Calculations on the point defect Ag_Si in CaF2-type NiSi2 (site fraction 1/16) with PBEsol yield a density of states within about 0.4 eV of the Fermi level of 0.249 states/eV per atom.
With HISS, we obtain for TiMo3Se2Te6 [P3m1] a density of states within about 0.4 eV of the Fermi level of 0.104 states/eV per atom.
With HSE06, we obtain for RhAg8 [I4/mmm] a density of states within about 0.4 eV of the Fermi level of 0.326 states/eV per atom.
Calculations on the point defect Vac_Te^× (next to 6 Sb) in AgSbTe2 [P-3m1] (36 atoms/cell) with HSE06 (remark: doubtful: the cells may differ in a second way, such as a distortion that only some of them made, so their differences needn't come from the stated change) yield a density of states within about 0.4 eV of the Fermi level of 0.303 states/eV per atom.
With WC, we obtain for ordered Hf0.5Zr0.5TiMnRu [P-4m2] a density of states within about 0.4 eV of the Fermi level of 0.833 states/eV per atom, a spin polarisation near the Fermi level of -19.22 %, a largest spin moment on one atom of 0.369 μB, a magnetocrystalline anisotropy (positive for an easy axis) of 0.004 meV/atom, a magnetocrystalline anisotropy per volume (positive for an easy axis) of 0.046 MJ/m³ and an orbital moment of the most magnetic element of 0.015 μB.
With r2SCAN, we obtain for BaLaSr2Zn [Cmcm] a density of states within about 0.4 eV of the Fermi level of 1.135 states/eV per atom and an energy of mixing from Ba2Sr2Zn and La2Sr2Zn in the I4/mmm structure of 33.44 meV/atom.
Calculations on the point defect Se_S (site 2 of 2) in Y6SbP2S3 [P-1] (site fraction 1/9) with rev-vdW-DF2 yield a density of states within about 0.4 eV of the Fermi level of 0.319 states/eV per atom.
With LDA, we obtain for NbSn2Se6 [C2/m] a density of states within about 0.4 eV of the Fermi level of 0.350 states/eV per atom.
Calculations on BaMg6Zn4 [P-6m2] with r2SCAN (remark: doubtful) yield a density of states within about 0.4 eV of the Fermi level of 0.369 states/eV per atom.
Calculations on the point defect Al_Ni (site 1 of 2) in HfTaNi6 [P-6m2] (site fraction 1/18) with r2SCAN yield a density of states within about 0.4 eV of the Fermi level of 0.538 states/eV per atom.
With HSE06, we obtain for the point defect Au_Pd (site 1 of 2) in TiAl3-type Pd3In (site fraction 1/24) a density of states within about 0.4 eV of the Fermi level of 0.268 states/eV per atom.
With EV93, we obtain for TiMoS2Se2 [P3m1] a density of states within about 0.4 eV of the Fermi level of 0.272 states/eV per atom.
With r2SCAN+SOC, we obtain for the point defect Zn_Cu (next to 3 Cu and 3 Si) in ordered CaCu2Si0.5Ge0.5 [P-3m1] (site fraction 1/16) a density of states within about 0.4 eV of the Fermi level of 0.345 states/eV per atom.
Calculations on MnB4 [Pnnm] with r2SCAN+SOC yield a density of states within about 0.4 eV of the Fermi level of 0.134 states/eV per atom, a largest spin moment on one atom of 0.730 μB and a largest orbital moment on one atom, in size of 0.000 μB.
Calculations on NbTeS [P2/m] with LAK yield a density of states within about 0.4 eV of the Fermi level of 0.495 states/eV per atom.
With HSE06, we obtain for P substituting for S (site 2 of 4) in ZrSn3S6Te2 [Cm] (1 in 12) a density of states within about 0.4 eV of the Fermi level of 0.108 states/eV per atom.